{"formula": "MgGeO3", "sg": "No. 61", "xc": "HSE06, of the electrons alone, at long wavelengths", "birefringence": 0.016, "refractive index": 1.725, "observed": "MgGeO3 (phase not stated): refractive index = 1.741 (at 589 nm, least principal value)"}
{"formula": "InGa3O6", "sg": "Cm", "xc": "r²SCANh, of the electrons alone, at long wavelengths", "birefringence": 0.057, "refractive index": 1.919}
{"formula": "In2TeSe", "sg": "No. 160", "xc": "HSEsol, of the electrons alone, at long wavelengths", "birefringence": 0.136, "refractive index": 2.770}
{"formula": "MgHgSe2", "sg": "I-42d", "xc": "r²SCANh, of the electrons alone, at long wavelengths", "birefringence": 0.020, "refractive index": 2.476}
{"formula": "PbTi2O6", "sg": "No. 12", "xc": "HSE06, of the electrons alone, at long wavelengths", "birefringence": 0.149, "refractive index": 2.359}
{"formula": "NaErTi2O6", "sg": "Pmn21", "xc": "r²SCANh, of the electrons alone, at long wavelengths", "birefringence": 0.099, "refractive index": 2.262}
{"formula": "Zn3(AsO4)2", "sg": "No. 14", "xc": "HSE06, of the electrons alone, at long wavelengths", "birefringence": 0.051, "refractive index": 1.716}
{"formula": "Cs2LiGa3F12", "sg": "No. 166", "xc": "r²SCAN0, of the electrons alone, at long wavelengths", "birefringence": 0.002, "refractive index": 1.442}
{"formula": "Cu2ZnGeTeS3", "sg": "No. 1", "xc": "r²SCAN, of the electrons alone, at long wavelengths", "birefringence": 0.065, "refractive index": 3.130}
{"formula": "Bi2W3O12", "sg": "No. 14", "xc": "HSE06, of the electrons alone, at long wavelengths", "birefringence": 0.085, "refractive index": 2.086}
{"formula": "HfSnO4", "sg": "No. 65", "xc": "r²SCANh, of the electrons alone, at long wavelengths", "birefringence": 0.124, "refractive index": 1.998}
{"formula": "beta-Er2Si2O7", "xc": "HSE06, of the electrons alone, at long wavelengths", "birefringence": 0.055, "refractive index": 1.718}